First-principles data

Calculations on an F atom (bonded to C, and to Hf of the surface) of intact adsorbed CF2 on non-crystalline HfO2 carrying 6.7 OH per nm² of surface (adsorbed at a surface density of 0.84 × 10¹⁴ per cm²) with r²SCAN ΔSCF on r²SCAN+rVV10 geometries (remark: its lab check passed, but had no case like this; one small patch, and a learned potential made the glass; partly dissociated, with a bond stretched by over 18%; at best metastable, as a reacted form is lower; a bond of the surface opens) yield a core-level F 1s binding energy (from the vacuum level of the adsorbate-free surface, calibrated to one measured line) of 689.69 eV.